Computed values

We ran GGA-PBEsol on diffusion of the interstitial O along the coincidence interface of B20 CoSi(001) with Ti-terminated TiN(111) (domain-matched at 6:15 surface unit cells, 0° twist, TiN carrying strains of 1.5% and -2.4%) (remark: the same calculation in r2SCAN missed its lab check; an idealized interface; not relaxed in its magnetic state; the interface was relaxed in a higher electronic state) and found that its defect formation energy at the boundary minus that of the same defect in bulk CoSi is -3.98 eV.